HISS run on O-site N near the a-Al₂O₃/a-InGa₃Zn₂O₈ interface, 0.2 Å into the amorphous InGa3Zn2O8 from interface 1, at a site bonded to 1 Al + 1 Ga + 1 Zn, Fermi level at the VBM of amorphous InGa3Zn2O8, against N2 molecules and O2 molecules (remark: one site in one model; not checked against measurements) finished: formation energy of the 0 charge state = 4.78 eV, formation energy of the -1 charge state = 7.97 eV
r2SCAN+rVV10//rev-vdW-DF2 run on RuCl₂(CO)₂ adsorbed on the Al/Ru-terminated RuAl(110) surface (remark: the same calculation in rev-vdW-DF2 missed its lab check; the slab's lower magnetic state isn't used) finished: ΔEf (vs. Ru(s), CH₄(g), H₂O(g), HCl(g), H₂(g)) = -0.26 eV